{"formula": "AgRh₃Ba₈", "sg": "#166", "case": "neutral silver-on-rhodium antisite defect, 24-atom cell, μ_i = μ_i(pure element)", "xc": "SevenNet-l3i5 (machine-learned potential)", "remark": "doubtful: it relaxed to a cell whose proportions differ from the given one's by over 8%", "energy of formation [eV]": 0.3}